DFT results

According to LAK on r2SCAN geometries, an O atom (bonded to 2 Ga and 1 Zn; 3.70 Å from the defect) at interstitial H (charge -1; as H on metal; nearest metals Ga at 1.7 Å, Ga at 1.8 Å, Ga at 3.2 Å, Ga at 3.3 Å and Ga at 3.6 Å) in amorphous Ga-Zn mixed oxide with a molar Ga-to-Zn ratio of 2:1 (remark: such values missed their lab check; a learned potential made the glass; usually not the lowest form at this charge; includes a lasting rearrangement of the glass) has a ¹⁷O quadrupolar coupling constant C_Q of 4.86 MHz. At the rev-vdW-DF2 level, Br_Te in free-standing monolayer 2H-MoTe$_{2}$ shows a preferred charge state when the Fermi level lies at the middle of the band gap of 1 e. At the HSE06-D3(BJ)//r2SCAN+rVV10 with a ωB97M-V cluster correction level, the etch step (*O)2(*S)SiF + H2O(g) → (*O)2SiF(OH) + *SH (H2O breaking the Si-S back bond; S in place of one of the site's O neighbours) on (101) surface of α-cristobalite SiO$_{2}$ with a single-silanol density of 4.9 nm⁻² (1.63 nm² cell) (remark: r2SCAN+rVV10 missed its lab check on barriers) shows an E$_{act}$ (adsorbed reactants → TS) of 1.83 eV, a transition state energy E$_{TS}$ referenced to the free reactants of 1.23 eV and an E$_{a}$,rev of 0.93 eV. According to LC-ωPBE-D3(BJ)/SMD//B3LYP-D4, the aqueous reaction of H$_{2}$SO$_{4}$ with Si(NHSiH$_{3}$)$_{2}$F–NHSiH$_{3}$ (a molecular model of silicon nitride) to cleave the Si–N linkage (3 further explicit waters, etchant at 1 mol/L, its parts already together, associative path) (remark: this method missed its lab check) has a G$_{rel}$ of the reactant complex (RC) at 25 °C, with the infinitely separated reactants set to zero of 10.4 kJ mol⁻¹, a G$_{rel}$ of the 1st TS (Si–O formation with 2-fold H transfer, 25 °C, separated reactants as reference) of 23.5 kJ mol⁻¹, a ΔG$_{IM}$ relative to the sum of the isolated reactants (adduct intermediate, T = 25 °C) of 0.5 kJ mol⁻¹, a Gibbs energy of the Si–N cleavage transition state (TS2) at 25 °C measured from the reactants at infinite separation of 21.9 kJ mol⁻¹ and a free energy of the product complex with respect to the isolated reactants at 25 °C of -52.8 kJ mol⁻¹. According to B2GP-PLYP-D3(BJ)//ωB97X-D3(BJ), the RuO$_{2}$F + F⁺ + 2e⁻ channel in the electron ionization of gas-phase RuO$_{2}$F$_{2}$ (remark: not checked against measurements) has a thermochemical threshold at 0 K of 20.54 eV. At the a mean-field microkinetic model on r2SCAN+rVV10//rev-vdW-DF2 (worse than guessing on published processes) level, thermal ALD of RuAl on Al-terminated RuAl(100) from Ru(acac)2(CO)2, then Al(CH3)3, then H2 (doses: 10 Pa for 2 s then 100 Pa for 10 s then 100 Pa for 10 s, with 5 s purges, acac: acetylacetonate) (remark: this model missed its lab check; the model has no sink for the precursor's carbon, so any that stays limits growth; saturation is unsure, as dense layers rebuild the surface; no growth of RuAl, with solid Al2O3 favoured; that may be false, as this functional puts deposition too far uphill) shows a net Al growth per cycle at 100 °C of 0.00 atoms/nm² and a net Ru growth per cycle at 100 °C of 0.00 atoms/nm². At the B2GP-PLYP-D3(BJ)//ωB97X-D3(BJ) level, HOCl → ClO + H (gas phase) (remark: not checked against measurements) shows a bond dissociation energy D_0 of 3.95 eV. According to HSE, a Fe-for-Sn substitution in rutile tin dioxide [P4$_{2}$/mnm, tetragonal] (charge -1, spin 5/2, about D2h symmetry, nucleus: Fe with 6 O at 2.04 to 2.05 Å, part of the defect and with the most spin) has a net unpaired spin inside the atomic Voronoi polyhedron of 4.343 electrons, a PAW-sphere s spin population of the atom of 0.014 electrons, a p-orbital spin population in the atom's PAW sphere of 0.016 electrons and a d-orbital spin population in the atom's PAW sphere of 4.273 electrons. At the GGA-PBEsol level, the band of the antisymmetric C-H stretch of CH3 bonded to C (2 modes per cell) at the reacting site after the step Si-H* + Hf(NEtMe)4 → Si-NEtMe* + HfH(NEtMe)3 on Si(100)-(2×1), with one H on each dimer atom (1.2 nm² cell) (remark: the product may have lower forms) shows an intensity-weighted mean harmonic frequency of 3031 1/cm. According to transition-state theory on r2SCAN+rVV10, the reaction [C6H4N3]H* + Hf(NMe2)4 → [C6H4N3]Hf(NMe2)3* + HNMe2 (Hf(NMe2)4 = tetrakis(dimethylamido)hafnium) at a full inhibitor layer of benzotriazole (bound by benzotriazole → C6H5N3*; 1.9 per nm²) on pristine Ru(0001) (1.57 nm² cell, gas at 10 Pa) (remark: not checked against measurements; a higher saddle may lie on the way; with estimated vibrations) has a base-10 logarithm of the per-site net rate in s⁻¹ at 150 °C, assuming no competing reactions of 4.1, a base-10 logarithm of the per-site net rate in s⁻¹ at 250 °C, assuming no competing reactions of 3.4 and a base-10 logarithm of the per-site net rate in s⁻¹ at 350 °C, assuming no competing reactions of 1.9. At the HSE06 on r2SCAN geometries level, InAs (F-43m) with 6.25% of the In atoms replaced by C (1.1×10²¹ cm⁻³) (periodic array of neutral dopants, at the undoped r2SCAN+rVV10 lattice, no spin-orbit coupling) (remark: not checked against measurements) shows a computed undoped host band gap of 0.382 eV. According to r²SCAN, am-Pd$_{78}$Cu$_{6}$Si$_{16}$ (without spin) (remark: not checked against measurements; a learned potential made the glass) has a density (ρ) of 10.33 g/cm3 and a density of states at the Fermi level of 0.42 states/(eV atom). At the r²SCAN level, a-In-Zn-O (In:Zn = 5:1) containing an H_i defect (charge -1, as a hydroxyl whose O is bonded to In at 2.24 Å, In at 2.30 Å, In at 2.32 Å, with the next O 2.41 Å from H) (remark: a learned potential made the glass; this method's wavenumbers just missed their lab check) shows a harmonic wavenumber of the O–H stretching mode of 3611 1/cm, a r(O–H) of 0.973 Å and a Bader atomic charge of H of 0.59 e. At the HSE06 on r2SCAN geometries level, an In atom (bonded to 6 O at 2.17 to 2.49 Å) in amorphous mixed oxide of indium, gallium and zinc in the atomic proportions 5:1:3 (defect-free, quenched sample 2) (remark: such values missed their lab check, which had only other elements; a learned potential made the glass) shows a ¹¹⁵In C_Q of 219 MHz. According to PBEsol on r2SCAN+rVV10 geometries, substitutional K_Pb at the 180° domain boundary on (100) in tetragonal PbTiO$_{3}$ (with a and b clamped to SrTiO3, charge -1, defect at (0, 0, 0) of the non-polar parent's cell, one defect per 65 Å² of wall) (remark: not checked against measurements; uncorrected for its images' field, which can attract the wall) has a binding energy of the defect to the domain wall, positive for attraction of 0.159 eV and an absolute energy difference between the two domains of 0.000 eV. According to HSE, Yb-doped monoclinic HfO$_{2}$ (P21/c) with Yb on 6.25% of cation sites and charge-compensating vacancies on 1.56% of O sites (stress-free, one quasi-random Hf30Yb2O63 cell) (remark: not checked against measurements; 4f levels left out) has a computed energy band gap (counting any defect levels) of 5.19 eV. According to CCSD(T)//ωB97X-D3(BJ), the CF$_{2}$CO + F⁺ + 2e⁻ channel in the electron ionization of gas-phase CF$_{3}$CO (parent molecule: trifluoroacetyl radical) (remark: not checked against measurements) has a thermochemical threshold at 0 K of 21.18 eV. At the rev-vdW-DF2 level, cyclo[C(CH)CHCHCHCH]/PtSi(011), Si-terminated (axes b < a < c) shows a net atoms-in-molecules (AIM) charge of the adsorbate of -1.20 e, a work-function difference between the surface with and without the adsorbate, one adsorbate per 1.58 nm² of -0.44 eV and a largest harmonic frequency of the adsorbed species of 3137 1/cm. According to ωB97M-V//PBE0-D3(BJ), the gas-phase reaction TaCl4(NiPr2) → TaCl4(NHiPr) + propene (remark: not checked against measurements) has an enthalpy of reaction at 298 K of 67.5 kJ mol⁻¹, a reaction Gibbs free energy at 298 K and 1 bar of 9 kJ mol⁻¹, a reaction Gibbs free energy at 500 K and 1 bar of -31 kJ mol⁻¹ and a reaction Gibbs free energy at 700 K and 1 bar of -71 kJ mol⁻¹. At the r²SCAN level, BiPtTe [P213] (r2SCAN structure) (remark: without dispersion, so weakly bound layers or chains may lie too far apart) shows a ballistic conductance per unit area across the (001) plane of 0.401 ×10¹⁵ S/m², a ballistic conductance per unit area across the (110) plane of 0.373 ×10¹⁵ S/m² and a ballistic conductance per unit area across the (111) plane of 0.377 ×10¹⁵ S/m². At the GGA-PBEsol level, perovskite SrTiO3 with 1 Zr for Ti in 4 formula units ((001) film at +1% biaxial strain, space group P1) (remark: not checked against measurements; for one orientation of the dopants) shows a min. optical phonon freq. at Γ (20 atoms/cell, no NAC) of 52 1/cm and a highest zone-centre optical phonon frequency in the 20-atom cell without LO-TO splitting of 808 1/cm. According to LC-ωPBE-D3(BJ)/SMD//B3LYP-D4, Si-O scission by OH⁻ (aqueous, HSQ cluster model SiH(OSiH$_{3}$)$_{2}$-OSiH$_{3}$) (3 further explicit waters, etchant at 1 mol/L, associative path) (remark: this method missed its lab check) has a Gibbs free energy barrier at 25 °C (largest rise from the reactants or any preceding minimum) of 46.0 kJ mol⁻¹ and a log10(k$_{Eyring}$/s⁻¹) per bond at 25 °C with 1 mol/L etchant of 4.7. According to transition-state theory on r2SCAN+rVV10, the reaction WCl4* + H2 → WHCl3* + HCl on amorphous Si3N4 with 4.3 NH2 and 4.3 NH per nm², carrying the product of N-H* + WCl5 → N-WCl4* + HCl (1.16 nm² cell, gas at 10 Pa) (remark: not checked against measurements; its edge-sharing tetrahedra may be unusually reactive; one patch of a glass that a learned potential made; the slab has a lower form) has a decadic logarithm of the rate constant for release of the gaseous product from the surface in s⁻¹ at 250 °C of 11.0 and a log10 of the reactive sticking coefficient at 250 °C of -14.2. According to HSE06 on r2SCAN geometries, a Zn atom (bonded to 4 O; 3.57 Å from the defect) at an O vacancy holding two H (charge 0; as two H on metals; the missing O was bonded to 1 Ga and 3 Zn; nearest metals Ga at 1.9 Å, Zn at 2.0 Å, Zn at 2.0 Å, Zn at 2.3 Å and Ga at 3.4 Å) in amorphous mixed oxide of indium, gallium and zinc in the atomic proportions 1:3:6 (remark: such values missed their lab check; a learned potential made the glass) has a ⁶⁷Zn NMR quadrupolar coupling parameter C_Q of -17.6 MHz. According to HSE06 on r2SCAN geometries, a Zn atom (bonded to 4 O at 1.93 to 2.06 Å) in amorphous mixed oxide of indium, gallium and zinc in the atomic proportions 3:1:1 (defect-free, quenched sample 2) (remark: such values missed their lab check; a learned potential made the glass) has a ⁶⁷Zn NMR quadrupolar coupling parameter C_Q of 22.3 MHz. According to HSE, interstitial H complexed with interstitial O in zinc-blende SiGe (an ordered alloy, charge 0, spin 1/2, about Cs symmetry, nucleus: Si with 4 Ge at 2.40 Å, 5.98 Å from the atom with the most spin) (remark: this charge is never the stable one; the isotropic part lacks core polarization) has a Si-29 contact hyperfine constant of -25.9 MHz and a ²⁹Si dipolar hyperfine coupling T (A∥ = a$_{iso}$ + 2T) of -2.80 MHz. At the CCSD(T)//ωB97X-D3(BJ) level, SiH$_{2}$(NH$_{2}$)$_{2}$ → SiH(NH$_{2}$)$_{2}$ + H (gas phase) (remark: not checked against measurements) shows a bond dissociation energy D_0 of 3.98 eV. According to r2SCAN+rVV10, an unsupported 6-cation-layer Hf$_{0.5}$Zr$_{0.5}$O$_{2}$ (001) slab cleaved from the monoclinic P21/c phase (Hf and Zr in alternate planes, 2×1 cell, bare) (remark: not checked against measurements) has a cation interlayer distance d_1,2, counted from the higher-vacuum-level face of 2.565 Å, a cation interlayer distance d_2,3, counted from the higher-vacuum-level face of 2.640 Å, a cation interlayer distance d_3,4, counted from the higher-vacuum-level face of 2.637 Å, a cation interlayer distance d_4,5, counted from the higher-vacuum-level face of 2.640 Å and a cation interlayer distance d_5,6, counted from the higher-vacuum-level face of 2.647 Å. At the r²SCAN level, a freestanding 1.93 nm thick membrane with (001) surface orientation, made of titanium trialuminide [I4/mmm, tetragonal] (D022 structure, 9 atomic layers, both faces Al-terminated) shows a geometry-optimised interlayer separation (layers 1 and 2 from the top) of 2.041 Å, a geometry-optimised interlayer separation (layers 2 and 3 from the top) of 2.107 Å and a geometry-optimised interlayer separation (layers 3 and 4 from the top) of 2.138 Å. At the a collision-limit estimate on PBE0-D3(BJ) level, the gas-phase reaction Ag(hfac)(NCMe) → Ag(hfac) + MeCN (NCMe: acetonitrile, hfac: hexafluoroacetylacetonato) (remark: not checked against measurements) shows a log10 of the upper limit to the high-pressure-limit rate constant (s⁻¹) at 200 °C of 5.5, a log10 of the upper limit to the high-pressure-limit rate constant (s⁻¹) at 300 °C of 7.4 and a log10 of the upper limit to the high-pressure-limit rate constant (s⁻¹) at 400 °C of 8.8. According to scalar-relativistic CCSD(T), a two-atom system of uncharged Sc and In in free space (lowest electronic state found, head-on collision, by centre-of-mass energy) (remark: not checked against measurements) has a r$_{min}$ at 1 eV of 2.225 Å, a r$_{min}$ at 10 eV of 1.724 Å, a r$_{min}$ at 30 eV of 1.430 Å, a r$_{min}$ at 100 eV of 1.106 Å, a r$_{min}$ at 300 eV of 0.837 Å and a r$_{min}$ at 1000 eV of 0.603 Å. According to r²SCAN, an O atom (bonded to 1 In, 1 Ga and 1 Zn; 3.22 Å from the defect) at interstitial H (charge -1; as a hydroxyl; nearest metals Ga at 2.3 Å, In at 2.7 Å, In at 2.7 Å, Zn at 3.1 Å and In at 3.2 Å) in amorphous mixed oxide of indium, gallium and zinc in the atomic proportions 3:1:2 (remark: not checked against measurements; a learned potential made the glass; metals trap two of the electrons, and in HSE06 such forms are almost never as stable as charge +1; includes a lasting rearrangement of the glass; without the cell's charged background, about 0.2 eV higher per unit of positive charge; with the core hole its sign may differ) has an initial-state O 1s core-level shift (CLS) from the mean O binding energy in the defect-free film of -0.40 eV and an initial-state O 1s core-level shift (CLS) from the same atom's binding energy in the pristine structure of -0.06 eV.